First-principles data

Task: estimate the DLPNO-CCSD(T)/CBS//B3LYP-D4 plus ωB97M-V/SMD solvation result for the reaction of SiH₂(NH₂)-NHSiH₃ (H-rich nitride or polysilazane model cluster) with HF₂⁻ in water to break the Si–N bond (plus 3 explicit H2O, etchant conc. 1 M, proceeding associatively) (remark: this method missed its lab check; no saddle was found, so a constrained structure stands in for it).
Answer: ΔG‡ of TS4 (Si–N bond scission) measured from the separated reactants at 25 °C -0.5 kJ mol⁻¹

Q: What does ωB97M-V/C-PCM//B3LYP-D4 give for the aqueous cleavage of the Si-O bond of Si(OH)3-OGe(OH)3 (a cluster model of SiGe's oxide) by water (helped by H3PO4) (plus 3 explicit H2O, etchant conc. 1 M, proceeding associatively) (remark: this method missed its lab check)?
A: The ΔG‡ of TS4 (Si–O bond scission) measured from the separated reactants at 25 °C is 85.0 kJ mol⁻¹ and the Gibbs free energy change from the separated reactants to the product complex at 25 °C is 27.2 kJ mol⁻¹.

Q: What does r²SCAN-D4/SMD//B3LYP-D4 give for aqueous-phase acidic hydrolysis of the silicon–nitrogen bond by H₃O⁺ in silicon nitride modeled as the Si(NH₂)₂F-NH₂ cluster (plus 3 explicit H2O, etchant conc. 1 M, proceeding associatively) (remark: this method missed its lab check; the vibrations don't confirm a saddle)?
A: The Gibbs energy change from the isolated reactants to the fourth transition state (silicon–oxygen bond formation) at 25 °C is -47.0 kJ mol⁻¹.

Q: What does DLPNO-CCSD(T)/CBS//B3LYP-D4 plus ωB97M-V/SMD solvation give for the aqueous cleavage of the Si-N bond of Si(OH)3-NHSiH3 (a cluster model of silicon nitride) by HO2⁻ (keeping its O-O bond) (3 further explicit waters, etchant at 1 mol/L, associative path) (remark: this method missed its lab check; in ωB97M-V/SMD it lies below a neighboring minimum, so is no barrier from that side)?
A: The ΔG‡ of TS4 (Si–N bond scission) measured from the separated reactants at 25 °C is 19.8 kJ mol⁻¹.

Task: estimate the PBE0-D3(BJ)/SMD//B3LYP-D4 result for breaking of the Zr–O bond in the ZrO₂ model compound Zr(OH)₃-OZr(OH)₃ by the HO₂⁻ ion (its O–O bond remaining unbroken) under aqueous conditions (3 additional explicit water molecules, 1 M etchant, pathway in which the metal first binds the incoming group) (remark: this method missed its lab check; includes the metal's uptake of water; the metal may hold too few waters; forms with a further bridge, which can be much lower, were left out).
Answer: Gibbs free energy change at 25 °C from the separated reactants to transition state 4 (in which 2 H transfers occur) -75.5 kJ mol⁻¹, Gibbs energy of the fourth intermediate relative to the separated reactants (with the bond whole and a new group other than water on the metal, 25 °C) -109.2 kJ/mol, Gibbs free energy of the fifth transition state (Zr–O bond cleavage) relative to the separated reactants at 25 °C -65.8 kJ mol⁻¹ and Gibbs free energy change from the separated reactants to the product complex at 25 °C -72.5 kJ mol⁻¹

Task: estimate the r²SCAN-D4/SMD//B3LYP-D4 result for Si–O bond hydrolysis of SiF₃-OH in water (associative pathway in pure water, 3 extra explicit H2O) (remark: this method missed its lab check).
Answer: ΔG‡ of TS4 (Si–O bond scission) measured from the separated reactants at 25 °C 16.8 kJ mol⁻¹ and Gibbs free energy change from the separated reactants to the product complex at 25 °C -2.8 kJ mol⁻¹

Q: What does ωB97M-V/SMD//B3LYP-D4 give for the aqueous Ge–O bond-breaking reaction between H2O and Ge(OH)₃-OSi(OH)₃ (a molecular model of the oxide of SiGe) (associative pathway in pure water, 3 extra explicit H2O) (remark: this method missed its lab check; the vibrations don't confirm a saddle)?
A: The ΔG‡ of TS4 (Ge–O bond scission) measured from the separated reactants at 25 °C is 37.4 kJ mol⁻¹.

Q: What does LC-ωPBE-D3(BJ)/SMD//B3LYP-D4 give for the aqueous cleavage of the Si-Si bond of SiH2(SiH3)-SiH3 (a cluster model of silicon) by water (helped by ethylenediamine) (3 further explicit waters, etchant at 1 mol/L, associative path) (remark: this method missed its lab check)?
A: The TS4 Gibbs energy ΔG referenced to the separate reactants at 25 °C (transfer of hydrogen) is 75.6 kJ mol⁻¹ and the Gibbs free energy change from the separated reactants to the product complex at 25 °C is -34.0 kJ mol⁻¹.

Task: estimate the ωB97M-V/C-PCM//B3LYP-D4 result for the aqueous cleavage of the Si-O bond of SiF3-OB(OH)3⁻ (a cluster model of borosilicate glass) by HF with H3O⁺ (3 more waters included explicitly, 1 mol dm⁻³ etchant with its components already associated, proceeds associatively) (remark: this method missed its lab check).
Answer: TS4 Gibbs energy ΔG referenced to the separate reactants at 25 °C (transfer of hydrogen) -44.2 kJ mol⁻¹, free energy of the adduct INT4 relative to the isolated reactants at 25 °C -47.6 kJ mol⁻¹, Gibbs free energy of the fifth transition state (Si–O bond cleavage) relative to the separated reactants at 25 °C -37.5 kJ mol⁻¹ and Gibbs free energy change from the separated reactants to the product complex at 25 °C -51.7 kJ mol⁻¹

Task: estimate the LC-ωPBE-D3(BJ)/SMD//B3LYP-D4 result for Si–N bond scission by aqueous HF/H₃PO₄ in the SiN_x model cluster Si(NH₂)₃-N(SiH₃)₂ (3 more waters included explicitly, 1 mol dm⁻³ etchant with its components already associated, proceeds associatively) (remark: this method missed its lab check).
Answer: TS4 Gibbs energy ΔG referenced to the separate reactants at 25 °C (transfer of hydrogen) -91.8 kJ mol⁻¹, free energy of the adduct INT4 relative to the isolated reactants at 25 °C -95.3 kJ mol⁻¹, Gibbs free energy of the fifth transition state (Si–N bond cleavage) relative to the separated reactants at 25 °C -71.7 kJ mol⁻¹ and Gibbs free energy change from the separated reactants to the product complex at 25 °C -127.8 kJ mol⁻¹

Task: estimate the ωB97M-V/C-PCM//B3LYP-D4 result for the aqueous cleavage of the Si-O bond of Si(OH)F2-OSiH3 (a cluster model of SiO2) by water (helped by H3PO4) (3 further explicit waters, etchant at 1 mol/L, associative path) (remark: this method missed its lab check).
Answer: ΔG‡ of TS4 (Si–O bond scission) measured from the separated reactants at 25 °C 68.8 kJ mol⁻¹ and Gibbs free energy change from the separated reactants to the product complex at 25 °C 49.0 kJ mol⁻¹

Task: estimate the PBE0-D3(BJ)/SMD//B3LYP-D4 result for Si-N bond scission by aqueous H₂SO₄ in Si(NH₂)₃-N(SiH₃)₂ (a model cluster for Si3N4) (3 more waters included explicitly, 1 mol dm⁻³ etchant with its components already associated, proceeds associatively) (remark: this method missed its lab check).
Answer: Gibbs energy change from the isolated reactants to the fourth transition state (silicon–oxygen bond formation) at 25 °C -54.1 kJ mol⁻¹, free energy of the adduct INT4 relative to the isolated reactants at 25 °C -124.3 kJ mol⁻¹, TS5 Gibbs energy minus the sum of the isolated reactant Gibbs energies (2 H transfers, T = 25 °C) -48.8 kJ mol⁻¹, relative free energy ΔG of the adduct IM5 at 25 °C (separated reactants taken as zero) -56.8 kJ mol⁻¹, free-energy change at 25 °C on going from the separated reactants to the sixth transition state (cleavage of the Si-N bond) -47.8 kJ mol⁻¹ and Gibbs free energy change from the separated reactants to the product complex at 25 °C -111.3 kJ mol⁻¹